| Crystal | Symmetry | System | Functional | Remark | Enthalpy relative to the P21/c structure [meV/atom] |
|---|---|---|---|---|---|
| anatase TiO2 | I41/amd | at 10 GPa | PBEsol | doubtful: it includes the strain energy of another functional's geometry | 89.16 |